Computed values

Crystal & Symmetry & Functional & Remark & Highest zone-center phonon frequency [cm-1] \\
\hline
YNiHgGe2 & I-4m2 & MACE-MPA-0 (machine-learned potential) & without LO-TO splitting & 234 \\